crystal & space group & system & theory & result \\
\hline
MgCr(CO3)2 & C2 & - & r2SCAN+U+rVV10 & maximum local magnetic moment 3.15 μ_B; J_s 0.00 T; min(E_non-FM) − E_FM -1 meV per magnetic atom \\
YSc3O6 & P21/m & - & r2SCAN & magnetization M 0.0 μ_B/atom \\
GaSrO & P2/m & - & r2SCAN & crystallographic density D_x 4.72 g/cc; energy above the lowest-energy combination of other phases 195 meV atom⁻¹; atomization energy per atom 4.30 eV/atom; D(E_F) 0.09 per eV per atom \\
K8SrCaW4ReO20(AsO4) & P1 & start: HSE06 & GW (G₀W₀@HSE06) & calculated band gap 6.4 eV \\